[r²SCAN+U+rVV10] MnInBr3 (Pnma): mean atoms-in-molecules (AIM) basin volume for Mn = 12.3 Å^3, mean atoms-in-molecules (AIM) basin volume for In = 28.9 Å^3, mean atoms-in-molecules (AIM) basin volume for Br = 33.4 Å^3
[DFT (r2SCAN)] La4InSnN (Cmcm): shear modulus G = 26.7 GPa, modulus of elasticity = 69.0 GPa, Poisson's ratio σ = 0.29, mass density = 6.22 g/cm3, modulus of hydrostatic compression = 54.4 GPa, Ranganathan–Ostoja-Starzewski anisotropy index = 0.59
[DFT (r2SCAN)] TaRhGe (P-6m2): electron occupation of the 4p subshell per germanium atom = 2.9, occupied Ge 4p band center relative to the Fermi level = -4.42 eV
[r²SCAN+U] MnCr2MoO8 (Cmmm): electron occupation of the 3d subshell per manganese atom = 4.8, occupied Mn 3d band center relative to the Fermi level = -4.91 eV, electron occupation of the 3d subshell per chromium atom = 4.0, occupied Cr 3d band center relative to the Fermi level = -2.97 eV, electron occupation of the 4d subshell per molybdenum atom = 3.4, occupied Mo 4d band center relative to the Fermi level = -4.66 eV
[DFT (r2SCAN)] LaYUO6 (P-31c): principal component of the electric field gradient at the lanthanum site = 5.39 ×10²¹ V/m², EFG asymmetry (La) = 0.00, absolute value of the nuclear quadrupole coupling constant of lanthanum = 26.9 MHz, maximum lanthanum nuclear quadrupole resonance (NQR) frequency = 5.76 MHz, principal component of the electric field gradient at the yttrium site = 8.60 ×10²¹ V/m², EFG asymmetry (Y) = 0.00
[DFT (r2SCAN)] V3W2Mo3 (Immm): 3d-projected local density of states at the Fermi level per eV per vanadium atom = 0.56, 5d-projected local density of states at the Fermi level per eV per tungsten atom = 0.28, 4d-projected local density of states at the Fermi level per eV per molybdenum atom = 0.25
[DFT (r2SCAN)] FePd4Zn3 (P4/mmm): plasma frequency = 5.15 eV, √⟨v_F²⟩ = 6.12 ×10⁵ m/s, ρ0 × λ = 13.0 ×10⁻¹⁶ Ω m², ωp,min = 5.11 eV, plasma frequency along the direction where it is highest = 5.17 eV, ρλ product along the best axis = 11.9 ×10⁻¹⁶ Ω m²
[DFT (r2SCAN)] TiMn2GaC2 (P63/mmc): R(450 nm) = 50 %, R(550 nm) = 53 %, R(633 nm) = 54 %, R(650 nm) = 54 %
[r²SCAN+rVV10] CsRbZrCl6 (P-31c): nearest-neighbour Zr–Cl distance = 2.48 angstrom, nearest-neighbour Rb–Cl distance = 3.30 angstrom, nearest-neighbour Cs–Cl distance = 3.40 angstrom
[DFT (r2SCAN)] LiTlZnS2 (I-4m2): me* = 0.31 mₑ
[r²SCAN+rVV10] Ba3AcInS6 (R-3c): absolute value of the nuclear quadrupole coupling constant of sulfur = 9.67 MHz, maximum sulfur nuclear quadrupole resonance (NQR) frequency = 4.90 MHz
[r²SCAN+U shifted to the HSE06 gap] CdMnV2O7 (C2): n∞ = 2.16, ε∞ = 4.69, refractive index at 589 nm = 2.30, long-wavelength refractive-index anisotropy = 0.124, Δn at 589 nm = 0.138, V-number = 9.1
[DFT (r2SCAN)] IrGe4 (P3121): 5d-projected local density of states at the Fermi level per eV per iridium atom = 0.15, 4s-projected local density of states at the Fermi level per eV per germanium atom = 0.047, 4p-projected local density of states at the Fermi level per eV per germanium atom = 0.19
[DFT (r2SCAN)] Ti5GaSi2 (I4/mcm): Bader partial charge averaged over Ti sites = 1.04 e, Bader partial charge averaged over Ga sites = -1.79 e, Bader partial charge averaged over Si sites = -1.71 e
[r²SCAN+U] CrP2O6 (C2/c): stiffness matrix element C11 = 40.6 GPa, stiffness matrix element C12 = 29.6 GPa, stiffness matrix element C13 = 32.6 GPa, stiffness matrix element C22 = 147 GPa, stiffness matrix element C23 = 55.9 GPa, stiffness matrix element C33 = 93.7 GPa
[r²SCAN+rVV10] Ga2TeSeS (Cc): Bader partial charge averaged over Ga sites = 1.02 e, Bader partial charge averaged over Te sites = -0.42 e, Bader partial charge averaged over Se sites = -0.73 e, Bader partial charge averaged over S sites = -0.90 e